Simulation summary

According to PBEsol on HSE06 geometries, a B vacancy next to a C-on-N substitution (VB–CN) in cubic boron nitride in No. 216 (charge 0, spin 1, about C3v symmetry, nucleus: N with 4 B at 1.56 to 1.58 Å, 2.46 Å from the atom with the most spin, mean of 6 alike) has an isotropic hyperfine parameter A_iso of ¹⁴N of 2.61 MHz, a dipolar hyperfine coupling T of ¹⁴N (A∥ = A_iso + 2T) of 1.27 MHz, a ¹⁴N nuclear quadrupole coupling constant of 0.21 MHz and a N↑ − N↓ in the atom's Voronoi cell of 0.041 electrons.